DFT results

Within DFT-r2SCAN, a single H atom inserted into amorphous Ti₄₇N₃₃O₂₀ (in the deepest energy well of each simulation box, averaged over boxes) (remark: a learned potential made the glass) is found to have a r_min from H to the host of 1.88 Å and a Nc of H of 3.7.
antipolar orthorhombic (Pbca) HfO2 with Ba on 3.12% of the cation sites and W on 3.12% of the cation sites (stress-free, one quasi-random Hf30BaWO64 cell) was studied in DFT-r2SCAN (remark: not checked against measurements), where its shortest lattice parameter of the pseudocubic cell equals 5.029 Å, its pseudocubic lattice parameter bpc, with apc ≤ bpc ≤ cpc equals 5.087 Å and its length of the longest pseudocubic cell edge equals 5.245 Å.